| crystal | space group | method | result |
|---|---|---|---|
| VCrB4 | Immm | r²SCAN + SOC | orbital moments (spins along a, Cr) -0.018 μB; orbital moments (spins along b, Cr) -0.019 μB |
| VNiRhZn | P4mm | r²SCAN + SOC | orbital moments (spins along c, Ni) 0.036 μB; orbital moments (spins along a, V) 0.003 μB; orbital moments (spins along a, Rh) -0.002 μB |
| Al2NiMn | P4/mmm | r²SCAN + SOC | orbital moments (spins along c, Mn) 0.018 μB; orbital moments (spins along a, Mn) 0.012 μB |
| Co8NbZr3 | R3m | r²SCAN + SOC | orbital moments (spins along a, Nb) -0.010 μB |
| FePt3Al | C2/c | r²SCAN + SOC | orbital moments (spins along b, Fe) 0.061 μB; orbital moments (spins along b, Al) -0.003 μB; orbital moments (spins along [1 0 0.79], Fe) 0.064 μB; orbital moments (spins along [1 0 0.79], Al) -0.003 μB |
| NiCo3Fe2 | Cmmm | r²SCAN + SOC | orbital moments (spins along c, Fe) 0.050 μB; orbital moments (spins along b, Fe) 0.050 μB |
| FeLi3O4 | P2/c | r²SCAN + SOC | orbital moments (spins along [4 0 −3], Fe) 0.004 μB; orbital moments (spins along b, Fe) 0.003 μB |
| Na2SrMnCl6 | R3 | r²SCAN + SOC | orbital moments (spins along c, Mn) 0.004 μB; orbital moments (spins along a, Mn) 0.004 μB |
| TiTaFeRu | F-43m | r²SCAN + SOC | orbital moments (spins along c, Ru) 0.002 μB; orbital moments (spins along a, Fe) 0.035 μB |
| NiMnTa4 | I422 | r²SCAN + SOC | orbital moments (spins along c, Ta) -0.006 μB; orbital moments (spins along c, Mn) -0.004 μB; orbital moments (spins along c, Ni) 0.015 μB; orbital moments (spins along a, Ta) -0.014 μB |
| BaEuO2H2Cl2 | P3m1 | r²SCAN + SOC | orbital moments (spins along c, Eu) -0.016 μB; orbital moments (spins along a, Eu) -0.007 μB |
| ZrFe4Ge2 | Pnnm | r²SCAN + SOC | orbital moments (spins along a, Zr) -0.015 μB; orbital moments (spins along b, Zr) -0.014 μB |
| YFeO4 | I41/amd | r²SCAN + SOC | orbital moments (spins along c, Fe) 0.016 μB; orbital moments (spins along a, Fe) -0.013 μB |
| VF3 | P21/c | r²SCAN + SOC | orbital moments (spins along [1 0 −0.82], V) -0.040 μB |
| Mn2HfB2 | I4/mmm | r²SCAN + SOC | orbital moments (spins along c, Mn) 0.005 μB; orbital moments (spins along a, Mn) 0.015 μB |
| NiCo6As4 | P-6m2 | r²SCAN + SOC | orbital moments (spins along c, Ni) 0.029 μB |
| Fe3MoHf2 | R-3m | r²SCAN + SOC | orbital moments (spins along c, Hf) -0.015 μB; orbital moments (spins along c, Fe) 0.044 μB; orbital moments (spins along a, Hf) -0.013 μB |
| BaMnP2O8 | P-3 | r²SCAN + SOC | orbital moments (spins along c, Mn) -0.016 μB; orbital moments (spins along a, Mn) -0.016 μB |
| Sc2FeRh | P4/mmm | r²SCAN + SOC | orbital moments (spins along c, Fe) 0.065 μB; orbital moments (spins along a, Fe) 0.062 μB |
| Mn5CrV4 | P4/mmm | r²SCAN + SOC | orbital moments (spins along c, Cr) -0.015 μB; orbital moments (spins along a, Cr) -0.015 μB |
| Mn2ScB2 | I4/mmm | r²SCAN + SOC | orbital moments (spins along c, Mn) 0.008 μB; orbital moments (spins along a, Mn) 0.006 μB |
| CoBa2O4 | Cmcm | r²SCAN + SOC | orbital moments (spins along [0 1 0.08], Co) 0.039 μB; orbital moments (spins along a, Co) 0.040 μB |
| Ga5Co3Y2 | Ibam | r²SCAN + SOC | orbital moments (spins along c, Y) 0.003 μB; orbital moments (spins along a, Y) -0.004 μB |
| Fe4Mn | Fmmm | r²SCAN + SOC | orbital moments (spins along b, Mn) 0.004 μB; orbital moments (spins along a, Mn) 0.004 μB |